- reaction of Al(CH3)3 with CH3SH to form Al(CH3S)(CH3)2 and CH4 in the gas phase: ωB97X-D3(BJ) r(Al–S) for the bond formed in the first product 2.18 Å, MBO(Al–S) for the new bond in the first product 1.20, net atomic charge of Al in the first product by Hirshfeld partitioning 0.52 e, d(H–C) of the new bond in the second product 1.10 Å, Mayer bond order (MBO) of the newly formed H–C bond in the second product 1.00